Task: estimate the r2SCAN+rVV10//rev-vdW-DF2 result for dissociation of adsorbed MoCl4 into MoCl3* and Cl* on Si-terminated t-MoSi2(112) (tetragonal) (remark: this method puts whole depositions too far uphill).
Answer: reaction energy (each species adsorbed separately) -2.17 eV